compound, symmetry, theory, electronic DOS in a window of about ±0.4 eV centered on the Fermi energy [states/eV per atom]
ordered ZrPtSe₃.₅Te₀.₅, "P3m1, trigonal", r2SCAN+rVV10, 0.177